We ran r²SCAN on orthorhombic NaAgF$_{4}$ [Pnna] and found that its formation energy is -1.8 eV/atom.

When monoclinic Zn$_{5}$Al$_{6}$SiO$_{16}$ [P2/m] is calculated with HSE06, the net magnetic moment is 0.0 μB/atom.

When monoclinic NiInO$_{3}$ [Cc] is calculated with r2SCAN+U (remark: the magnetic order is undecided), the largest atomic moment is 1.13 μB, the magnetisation is 0.07 T, the size of the spin polarisation at Fermi level is 100 % and the lead of parallel spins over the best other order is -9 meV per magnetic atom.

We ran r2SCAN+U on triclinic NiFeHTeO$_{6}$ [P1] and found that its net magnetic moment is 0.3 μB/atom.

We ran r2SCAN+rVV10 on monoclinic ScVMoO$_{7}$ [P2$_{1}$/c] and found that its energy above competing phases is 30 meV/atom.

When hexagonal Y$_{3}$MgSn$_{2}$ [P$\bar{6}$2m] is calculated with r²SCAN, the formation energy is -0.7 eV/atom.

When trigonal CoSb$_{2}$Te$_{5}$ [P$\bar{3}$] is calculated with r2SCAN+rVV10, the volume is 30 Å³/atom.

We ran r²SCAN on Co8Ir2Pd9Sn [P4/mmm] and found that its density is 11.74 g/cm³, its energy above competing phases is 27 meV/atom, its cohesive energy is 4.70 eV/atom and its states at Fermi level is 0.67 per eV per atom.

We ran r²SCAN on monoclinic FeNi$_{3}$Ge$_{3}$As [Pm] and found that its formation energy is -0.2 eV/atom.

When CuAlBPN4 [I-4] is calculated with HSE06, the calculated band gap is 3.6 eV.

When tetragonal Ti$_{5}$Co$_{6}$Ni$_{2}$Cu$_{2}$In$_{5}$ [I$\bar{4}$m2] (double counting: fixed, bands: r2scan, kelvin: 600) is calculated with r2SCAN+DMFT at 600 K with a fixed double counting, paramagnetic, the paramagnet's gap by DMFT is 0.0 eV, the paramagnet's largest lasting local moment along one axis by DMFT is 0.49 μB and the largest instantaneous local moment along one axis by DMFT is 1.58 μB.

We ran r2SCAN+rVV10 on GdBrCl [P63mc] (remark: the magnetic order is undecided) and found that its largest atomic moment is 7.30 μB, its magnetisation is 1.12 T and its lead of parallel spins over the best other order is 0.0 meV per magnetic atom.

We ran r²SCAN on tetragonal Mn$_{2}$Co$_{2}$C [P4/mmm] and found that its calculated band gap is 0.0 eV.

We ran r²SCAN on monoclinic TiTaCr [C2] and found that its formation energy is 0.1 eV/atom.

We ran PBEsol+DMFT at 600 K with a fixed double counting on monoclinic K$_{2}$Ti$_{5}$Te$_{8}$ [Pm] (double counting: fixed, bands: pbesol, kelvin: 600) and found that its magnetic ions' share of the states at the poorer edge of the gap by DMFT, taken as 0 if there is no gap or a wide band sets it is 0.00 %.

When Sr2RuIO6 [R-3] is calculated with r2SCAN+rVV10 (remark: the magnetic order is undecided), the largest atomic moment is 1.42 μB, the magnetisation is 0.08 T and the lead of parallel spins over the best other order is -104 meV per magnetic atom.

When monoclinic Zn$_{5}$Te$_{3}$Se$_{2}$ [C2] is calculated with r2SCAN+rVV10, the volume is 26 Å³/atom.

When rhombohedral TiMo$_{6}$Co [R$\bar{3}$m] (double counting: fixed, kelvin: 600) is calculated with PBEsol+DMFT at 600 K with a fixed double counting, the magnetic ions' share of the states at the poorer edge of the gap by DMFT, taken as 0 if there is no gap or a wide band sets it is 0.00 %.

We ran r2SCAN+rVV10 on rhombohedral AlZrMoS$_{5}$ [R$\bar{3}$m] and found that its largest atomic moment is 0.09 μB, its magnetisation is 0.01 T, its size of the spin polarisation at Fermi level is 63 % and its lead of parallel spins over the best other order is 5 meV per magnetic atom.

When monoclinic Cr$_{2}$SnTe$_{5}$ [C2/m] is calculated with r2SCAN+rVV10, the density is 6.45 g/cm³, the energy above competing phases is 26 meV/atom, the cohesive energy is 3.27 eV/atom and the states at Fermi level is 0.28 per eV per atom.

When ThFeCH [P42/mmc] (double counting: fixed, bands: r2scan, kelvin: 600) is calculated with r2SCAN+DMFT at 600 K with a fixed double counting, the magnetic ions' share of the states at the poorer edge of the gap by DMFT, taken as 0 if there is no gap or a wide band sets it is 0.00 %.

When monoclinic ScTaO$_{3}$S [C2/m] is calculated with r2SCAN+rVV10, the density is 6.35 g/cm³ and the cohesive energy is 7.00 eV/atom.

We ran r2SCAN+DMFT at 600 K with a fixed double counting on cubic ZrCoPdIn [F$\bar{4}$3m] (double counting: fixed, bands: r2scan, kelvin: 600) and found that its magnetic ions' share of the states at the poorer edge of the gap by DMFT, taken as 0 if there is no gap or a wide band sets it is 0.00 %.

We ran r2SCAN+rVV10 on InGaS [P31m] and found that its volume is 22 Å³/atom.

We ran r2SCAN+rVV10 on monoclinic Ge$_{5}$C$_{2}$F$_{2}$ [P2$_{1}$/m] and found that its net magnetic moment is 0.0 μB/atom.

We ran r²SCAN on orthorhombic CaAl$_{2}$HfO$_{6}$ [Pmn2$_{1}$] and found that its density is 6.25 g/cm³ and its cohesive energy is 6.71 eV/atom.

We ran r²SCAN on tetragonal BaAg$_{2}$Se$_{2}$ [I4$_{1}$/amd] and found that its bulk modulus is 33 GPa.

When rhombohedral Sr$_{3}$ZnCoO$_{6}$ [R$\bar{3}$c] is calculated with r2SCAN+U, the bulk modulus is 126 GPa.

We ran r²SCAN on orthorhombic Ta$_{2}$ON$_{2}$ [Pbca] and found that its calculated band gap is 0.8 eV.

We ran r²SCAN on rhombohedral Ce$_{3}$EuErN$_{5}$ [R$\bar{3}$m] and found that its volume is 16 Å³/atom.

We ran HSE06 on MgMo2O7 [C2] and found that its calculated band gap is 5.2 eV.

When orthorhombic Mg$_{3}$MnRu$_{3}$Sb$_{3}$O$_{20}$ [Cmm2] is calculated with r2SCAN, by a search for non-collinear orders, the net moment with spins free to turn is 1.95 μB per formula unit.